DFT results

compound  space group  system  theory  remark  result
Ti₂Pt₃  Cmcm  -  DFT-PBEsol  -  density of states within about 0.2 eV of the Fermi level 0.653 states/eV per atom; shear modulus (Hill average) 65.65 GPa; Young's modulus (Hill average) 178.5 GPa; Poisson's ratio (Hill average) 0.359; longitudinal speed of sound in a polycrystal 4.493 km/s; transverse speed of sound in a polycrystal 2.105 km/s
FeCo5  P4/mmm  (110) surface, 5.2 Å film  vdW-DF-C09  -  density of states within about 0.2 eV of the Fermi level 1.403 states/eV per atom; spin polarisation near the Fermi level -73.09 %; largest spin moment on one atom 2.893 μB
Ir6NiGa5  -  (001) film, about 13 Å thick ({110} on the underlying cubic axes)  DFT-r2SCAN  -  density of states within about 0.2 eV of the Fermi level 0.400 states/eV per atom; spin polarisation near the Fermi level -15.73 %; largest spin moment on one atom 1.031 μB
BaNiZnAs₂  I4̄m2  (100) slab, 8.2 Å thin film  vdW-DF3-opt1  -  density of states within about 0.2 eV of the Fermi level 0.513 states/eV per atom
Ta₆WMo  I4/mmm  (100) slab, 11.4 Å thin film  DFT-HSE06  doubtful  density of states within about 0.2 eV of the Fermi level 0.736 states/eV per atom
Ta₂Ru  P4/mmm  -  BEEF-vdW  -  density of states within about 0.2 eV of the Fermi level 0.872 states/eV per atom
V₄Rh  C2/m  -  DFT-PBEsol  -  density of states within about 0.2 eV of the Fermi level 0.838 states/eV per atom; shear modulus (Hill average) 87.16 GPa; Young's modulus (Hill average) 231.7 GPa; Poisson's ratio (Hill average) 0.329; longitudinal speed of sound in a polycrystal 6.599 km/s; transverse speed of sound in a polycrystal 3.331 km/s
HfZrC  P3m1  (112̄0) slab, 8.2 Å thin film  r2SCAN+SOC  -  density of states within about 0.2 eV of the Fermi level 0.813 states/eV per atom
TiCoP  Pnma  (001) surface, 6.8 Å film  DFT-PBEsol  -  density of states within about 0.2 eV of the Fermi level 0.934 states/eV per atom
Ti₂TaBi  P4/mmm  (110) slab, 12.3 Å thin film  DFT-r2SCAN  -  density of states within about 0.2 eV of the Fermi level 0.808 states/eV per atom
BaAgGaGe2  I-4m2  (100) surface, 4.6 Å film  DFT-r2SCAN  -  density of states within about 0.2 eV of the Fermi level 0.521 states/eV per atom
ZrTi₂V₂N₅  I4/mmm  (110) slab, 8.5 Å thin film  r2SCAN+rVV10  -  density of states within about 0.2 eV of the Fermi level 0.534 states/eV per atom
Zr₅TaZn₄  P4/mmm  (110) slab, 7.1 Å thin film  DFT-r2SCAN  -  density of states within about 0.2 eV of the Fermi level 1.093 states/eV per atom
SrZn₂InGa  Imm2  (100) slab, 8.7 Å thin film  DFT-r2SCAN  -  density of states within about 0.2 eV of the Fermi level 0.407 states/eV per atom
GdScGe  I4/mmm  (100) slab, 8.4 Å thin film  DFT-r2SCAN  -  density of states within about 0.2 eV of the Fermi level 0.617 states/eV per atom; spin polarisation near the Fermi level 71.81 %; largest spin moment on one atom 7.041 μB
CaGa3Al  I4mm  (100) surface, 10.8 Å film  DFT-HSE06  -  density of states within about 0.2 eV of the Fermi level 0.282 states/eV per atom
CaMg₂Cu₄  -  (100)-cut slab, around 13 Å in thickness, indices relative to the ordered structure's axes, outermost Cu exchanged for Li  DFT-PBEsol  -  density of states within about 0.2 eV of the Fermi level 0.467 states/eV per atom
Fe2Co2PtNi  P-3m1  (10-10) surface, 14.0 Å film  DFT-HSE06  -  density of states within about 0.2 eV of the Fermi level 0.179 states/eV per atom; spin polarisation near the Fermi level 28.19 %; largest spin moment on one atom 3.406 μB
Zr₂Ta₂WC₅  C2/m  (100) slab, 9.2 Å thin film  r2SCAN+SOC  -  density of states within about 0.2 eV of the Fermi level 0.256 states/eV per atom
RuAgCu₂  -  (112̄0)-cut slab, approximately 8 Å thick, with Pt on the outermost Ag sites  MS1  -  density of states within about 0.2 eV of the Fermi level 0.710 states/eV per atom
LuPb2  I4/mmm  (101) surface, 10.9 Å film  MS-B86bl  doubtful  density of states within about 0.2 eV of the Fermi level 0.826 states/eV per atom
FeIr₂Pd  R3m  (112̄0) slab, 8.1 Å thin film  SOGGA  -  density of states within about 0.2 eV of the Fermi level 1.126 states/eV per atom; spin polarisation near the Fermi level 18.09 %; largest spin moment on one atom 2.858 μB
ZrRuIn  -  (010) film, about 12 Å thick ({001} on the underlying tetragonal axes), with Cd for the outermost In  HSE12s  -  density of states within about 0.2 eV of the Fermi level 0.708 states/eV per atom
YPtGa4  Cmcm  (110) surface, 4.1 Å film  DFT-PBEsol  doubtful  density of states within about 0.2 eV of the Fermi level 0.504 states/eV per atom